DFT results

When the dissociation of adsorbed CF₃C(O)₂CC(CF₃)O into adsorbed CF₃C(O)CC(CF₃)O and O on Ir(100) is calculated with harmonic transition-state theory on optB88-vdW//rev-vdW-DF2 (remark: the same calculation in rev-vdW-DF2 missed its lab check on barriers), the log10 of the forward rate constant in s⁻¹ (200 °C) is 11.4, the log10 of the forward rate constant in s⁻¹ (300 °C) is 11.8, the log10 of the forward rate constant in s⁻¹ (400 °C) is 12.1 and the log10 of the backward rate constant in s⁻¹ (300 °C, per site at unit coverages) is 5.5.

When the elementary step SiH(CH₃)₃* → Si(CH₃)₃* + H* on Si-covered Mo(110) with 10.7 preadsorbed Si atoms per nm² (in-plane cell area 1.12 nm²) is calculated with harmonic transition-state theory on r2SCAN+rVV10//rev-vdW-DF2 (remark: the same calculation in rev-vdW-DF2 missed its lab check on clean surfaces' barriers; may be too fast, as any rise to the separated fragments isn't counted), the log10 of the forward rate constant in s⁻¹ (200 °C) is 11.7, the log10 of the forward rate constant in s⁻¹ (300 °C) is 11.7, the log10 of the forward rate constant in s⁻¹ (400 °C) is 11.8 and the log10 of the reaction probability per collision from the gas (300 °C) is -0.4.

When the reaction Rh(hfac)(CO)2* → Rh(CO)2* + hfac* on Rh(111) precovered with 15.9 Zn per nm² (1.57 nm² cell, hfac: hexafluoroacetylacetonate) is calculated with harmonic transition-state theory on rev-vdW-DF2 (remark: this method missed its lab check on clean surfaces' barriers; may be too fast, as any rise to the separated fragments isn't counted), the log10 of the forward rate constant in s⁻¹ (200 °C) is 9.6, the log10 of the forward rate constant in s⁻¹ (300 °C) is 10.4, the log10 of the forward rate constant in s⁻¹ (400 °C) is 10.9 and the log10 of the reaction probability per collision from the gas (300 °C) is -0.4.